Q: What does r²SCAN give for Mn1 O3 Sc1 (Cc)?
A: The calculated band gap is 0.07 eV.